Calculated properties

Q: What does r²SCAN give for MoPdNi2Ge2 in P4mm (remark: without LO-TO splitting)?
A: The highest zone-center phonon is 285 cm-1.

Task: estimate the LDA result for LaSr in #187.
Answer: formation energy 0.17 eV/atom

Q: What does GGA-PBEsol give for Sc₂Se₃Te in #1 (-4.5% biaxial strain in the (010) plane) (remark: without LO-TO splitting)?
A: The highest zone-center phonon is 290 cm-1.

Q: What does LAK give for Ru2CuAl in P4/mmm?
A: The volume is 13.3 Å³/atom.